trigonal YOF, Ta_i defect by HSE (remark: a lower state may be missing; this method missed its lab check on levels) → ZPL (h⁺ capture at q = +2) 3.68 eV, relaxation energy for hole capture in charge state +2 0.79 eV, mean phonon energy Eph for capture of a hole by the +2 charge state 61 meV, lower bound to the Huang-Rhys S factor for hole capture at a centre in charge state +2 13.0, classical energy barrier for hole capture by multiphonon emission at charge +2 2.63 eV, emission peak energy for radiative hole capture in charge state +2 2.89 eV
Cs in Im-3m, r2SCAN structure by HSE06 + Boltzmann transport with a constant relaxation time (remark: the same calculation in r2SCAN missed its lab check on Hall coefficients for a constant mean free path) → 295 K ordinary Hall coeff. (low field, − for electrons, + for holes) -7.37 ×10⁻¹⁰ m³/C